Simulation summary

Janus SnSSe (P3m1), sheet, layer number N = 1 | r²SCAN (remark: doubtful) | electron affinity χ: 5.36 eV
H4PF (P63mc), Se substituting for F (Se_{F}), substitution level 1/6 | PBEsol (remark: doubtful) | highest spin magnetic moment among all atomic sites: 0.093 Bohr magnetons
Ti2CaSrO6 (I-42m) | rigid-ion Morse (force field) | mean atomic volume: 11.7 Å³ per atom
Bi2Te3, Zn substituting for Bi (Zn_{Bi}) in a sheet, Zn doping level: 12.5% | PBEsol+D3(BJ) (remark: doubtful) | net μ_spin per cell: 0.011 Bohr magnetons | highest spin magnetic moment among all atomic sites: 0.001 Bohr magnetons
MnP (Pnma), (001) surface, 11.6 Å film | PBEsol | mean NN distance: 2.254 angstrom | extent of the slab's atomic coordinates along the surface normal: 10.87 angstrom | shortest nearest-neighbor distance: 2.236 angstrom
ReWSe4 (Cm), sheet, layer number N = 1 | PBE+rVV10L | D(E) averaged from about 0.2 eV below to about 0.2 eV above EF: 0.374 states/eV per atom
ordered Hf0.5Ti0.5C (P4/mmm) | PBEsol | ΔHf: -0.88 eV atom⁻¹
AgAu (P4/mmm) | PET-OMAD-S (machine-learned potential) | ΔHf: -0.06 eV atom⁻¹ [expt.: Ag0.5Au0.5 (alloy, Fm-3m): formation enthalpy -0.95 kcal/mol (solid solution)]
Ga4AlPAs4 (Cm), (010) surface, 4.0 Å film | HSE06@PBE | computed band gap: 2.38 eV
WS2, vanadium substituting for W in a sheet, +0.5% in-plane biaxial strain, 14.3% V doping | PBEsol | geometric thickness (center to center of the outermost atoms): 3.122 angstrom | ⟨dNN⟩ (dopant site, 6-fold coordination): 2.347 angstrom | areal strain based on area per atom: 0.000 %
Bi3Ga2In (I-4m2), (100) slab, 4.6 Å slab | PBE | surface energy per unit area: 0.24 J/m^2
D022 Al3Nb, Zr substituting for Nb (Zr_{Nb}), substitution level 1/9 | PBE (remark: doubtful: it includes the strain energy of another functional's geometry) | energy of substitution: -0.04 eV